{"formula": "tetragonal In2WO6", "sg": "No. 121", "xc": "MACE-MPA-0 (machine-learned potential)", "remark": "without LO-TO splitting", "maximum zone-center phonon frequency (no LO-TO splitting) [cm^-1]": 926}
{"formula": "monoclinic Zn3Hg3Se5Te", "sg": "No. 12", "xc": "DFT (r2SCAN)", "heat of formation [eV per atom]": -0.24}
{"formula": "orthorhombic V6WFe", "sg": "No. 38", "case": "-0.5% biaxial strain in the (001) plane", "xc": "AM05", "electronic DOS in a window of about ±0.2 eV centered on the Fermi energy [states/eV per atom]": 1.097}
{"formula": "cubic TiMnIrSn", "sg": "No. 216", "xc": "BLYP", "Hill shear modulus [GPa]": 77.68, "aggregate Young's modulus Y (VRH) [GPa]": 203.2, "elastic constant C11 [GPa]": 277.1, "elastic constant C12 [GPa]": 125.6, "elastic constant C44 [GPa]": 79.02}
{"formula": "trigonal CaBeSbH", "sg": "No. 156", "xc": "r²SCAN+SOC", "calculated lowest direct band-gap energy E_dir [eV]": 1.854}
{"formula": "6H-ZnS", "sg": "P63mc", "case": "+3% uniaxial strain along [11-20], other dimensions held", "xc": "Stillinger-Weber (force field)", "strain energy [meV/atom]": 5.655, "uniaxial stress σ (positive in tension) [GPa]": 3.153}
{"formula": "Ta2InSe2S2", "sg": "Cc", "case": "Cc order with 71% unlike pairs", "xc": "N12", "electronic DOS in a window of about ±0.4 eV centered on the Fermi energy [states/eV per atom]": 0.416}
{"formula": "monoclinic Pt7Ag4", "sg": "No. 12", "xc": "EAM (force field)", "average volume per atom [Å³/atom]": 15.3}